Simulation summary

Task: estimate the HSE06 ΔSCF on r2SCAN+rVV10 geometries result for a Cl atom (bonded to O of the surface) of reacted Cl2 (split into Cl (on Hf) and Cl (on O)) on clean monoclinic HfO$_{2}$(001) surface (θ = 0.95 nm⁻²) (remark: not checked against measurements; the surface is metastable, as it has a lower form; other products may be lower; less sure, as electrons probably drifted into a level that the hole pulls down).
Answer: Cl 2p3/2 binding energy minus that of Cl bonded to Cl in gaseous Cl$_{2}$ -1.22 eV